{"compound": "γ-Mg₂GeO₄", "method": "r²SCAN (on a learned potential's structures, which DFT didn't relax again where its forces were small, with any size correction from that potential's own relaxations)", "copper interstitial migration energy along the most favorable pathway [eV]": 0.209}